crystal  symmetry  functional  volume per atom [Å^3/atom]
F₈RaSc₂  C2  DFT-r2SCAN  15
BiK₂PYb₂  P4mm  r2SCAN+rVV10  34
CuHf4N3  R-3m  DFT-r2SCAN  13
SbSe  Imm2  r2SCAN+rVV10  29
Cs₂F₆InRb  Fm-3m  DFT-r2SCAN  21
CaGaPtZn₂  Imm2  DFT-r2SCAN  18
GaHf₄Zn₃  Pmmm  DFT-r2SCAN  18
CsK₂O₅Pu  Immm  DFT-r2SCAN  19
CsRuS₂  C2/m  r2SCAN+rVV10  27
Sr3Sn4Bi  I4/mcm  DFT-r2SCAN  33
CrF₂O₈P₂V  P-1  r2SCAN+U  12
CrLi₃Se₆V₂  C2/m  DFT-r2SCAN  19
Mn2CrGe  F-43m  DFT-r2SCAN  15
SrPdTe  P63/mmc  r2SCAN+rVV10  26
Ba₂O₆TaY  Fm-3m  DFT-r2SCAN  15
Au₅ClRb₆  C2/m  DFT-r2SCAN  41
Nb2PtAu  Cmmm  DFT-r2SCAN  17
LuGa(BO3)2  R-3  DFT-r2SCAN  10
MnNb₂Ta  I4/mmm  DFT-r2SCAN  16
Na2Ni(SeO3)2  P-3  r2SCAN+U  13
CsCu2CoBr8  P-1  r2SCAN+U+rVV10  31
Gd₂O₅Ti  Pnma  DFT-r2SCAN  13
Cl₈CsGa₂Rb  R-3  r2SCAN+rVV10  31
KO₉P₃Zn  R3  DFT-r2SCAN  15
Cl₆MnNaTl₂  I4/m  r2SCAN+U+rVV10  25
Mo₈NbTa₂  C2/m  DFT-r2SCAN  16
Be₂Cl₆HgTl₂  P-1  r2SCAN+rVV10  27
InSr₃Zn₃  C2/m  DFT-r2SCAN  29
As₄Pd₃Sr₂Zr  P-4m2  DFT-r2SCAN  21
Al₈Sc₃Ti  R3m  DFT-r2SCAN  17
C14H40N12O12Pt2  P-1  r2SCAN+rVV10  8
Au₃Cu₄Ge  P4/mmm  DFT-r2SCAN  14